Computed values

When a slab model of the (110) surface of CeC2 (about 10 Å thick) is calculated with HSE06, the average DOS within approximately ±0.2 eV of the Fermi level is 0.582 states/eV per atom.

We ran PBEsol on C49 ZrSi2(100) surface (5.5 Å film) and found that its average DOS within approximately ±0.2 eV of the Fermi level is 0.801 states/eV per atom.